amorphous mixed oxide of indium, gallium and zinc in the atomic proportions 5:1:3, In atom (neighbours O at 2.14, 2.14, 2.14, 2.26, 2.33 and 2.45 Å; nearest metal Zn at 3.06 Å; 2.08 Å from the defect) at an O vacancy (charge +2; the missing O was bonded to 2 In and 2 Zn; nearest metals In at 2.1 Å, Zn at 2.4 Å, In at 2.5 Å, Zn at 2.7 Å and Zn at 2.9 Å) by r2SCAN ΔSCF (remark: not checked against measurements; a learned potential made the glass; includes a lasting rearrangement of the glass; without the cell's charged background, about 0.2 eV higher per unit of positive charge) -> In 3d core-level binding energy shift relative to the In average in the defect-free film 0.27 eV